Calculated properties

* TiRhLiO4 (No. 6): DFT-HSE06 calculated minimum direct band gap 2.36 eV
* BaXeF8 (No. 89): DFT-HSE06 enthalpy of formation -1.56 eV atom⁻¹
* Zr2EuCaO6 (No. 31): DFT-r2SCAN (remark: the magnetic order is undecided) net magnetic moment μ 0.70 Bohr magnetons per atom
* Hf2Lu2S3 (No. 164), no spin: DFT-PBE calculated energy gap 0.00 eV